{"compound": "Li₂Ta₃N₅", "space_group": "C2/m", "method": "DFT-r2SCAN", "intensity reflection coefficient at 450 nm [%]": 24, "intensity reflection coefficient at 550 nm [%]": 29, "intensity reflection coefficient at 633 nm [%]": 38, "intensity reflection coefficient at 650 nm [%]": 38}